Simulation summary

compound, symmetry, theory, remark, result
Al4B2N2AsP3, "P1, no. 1", PBEsol, -, highest Γ-point phonon frequency of the simulation cell 873.5 cm^-1; excess enthalpy over a mechanical mixture of Cm Al2BNP2 and Cm Al2BNAs2 -1.114 meV/atom
Al9AgCu2Ti3, "R3, no. 146", EAM (force field), -, highest Γ-point phonon frequency of the simulation cell 292.5 cm^-1; excess enthalpy over a mechanical mixture of P3m1 TiCuAl3 and P3m1 TiAgAl3 6.769 meV/atom
Pb5STeSe3, Imm2, SevenNet-l3i5 (machine-learned potential), -, highest Γ-point phonon frequency of the simulation cell 171.4 cm^-1
Cu4I3Cl, P-43m, PBEsol, -, highest Γ-point phonon frequency of the simulation cell 198.6 cm^-1; excess enthalpy over a mechanical mixture of F-43m CuI and F-43m CuCl 21.81 meV/atom
CrCl2I, "Cmcm, no. 63", rVV10, not the ground state, highest Γ-point phonon frequency of the simulation cell 362.3 cm^-1; maximum local spin moment 2.803 μB
Tl3GaS4, I422, MACE-MPA-0 (machine-learned potential), -, highest Γ-point phonon frequency of the simulation cell 293.0 cm^-1
Be2SiGePSbAs2, "P1, no. 1", MACE-MPA-0 (machine-learned potential), -, highest Γ-point phonon frequency of the simulation cell 552.6 cm^-1; excess enthalpy over a mechanical mixture of P1 Be2Ge2PSbAs2 and P1 Be2Si2PSbAs2 -2.402 meV/atom
WMoSr4O8, "Cmmm, no. 65", MACE-MPA-0 (machine-learned potential), -, highest Γ-point phonon frequency of the simulation cell 857.3 cm^-1
PbBa3O4, "Amm2, no. 38", SevenNet-l3i5+D3(BJ) (machine-learned potential), -, highest Γ-point phonon frequency of the simulation cell 370.0 cm^-1
GaYN2, "P3121, no. 152", PET-OMAD-S (machine-learned potential), -, highest Γ-point phonon frequency of the simulation cell 739.7 cm^-1
Sn2VO6, "C2/m, no. 12", GAM, -, highest Γ-point phonon frequency of the simulation cell 711.3 cm^-1; maximum local spin moment 1.139 μB; excess enthalpy over a mechanical mixture of C2/m SnO2 and C2/m VO2 56.06 meV/atom
K2IBr3, "C2/m, no. 12", WC, -, highest Γ-point phonon frequency of the simulation cell 186.8 cm^-1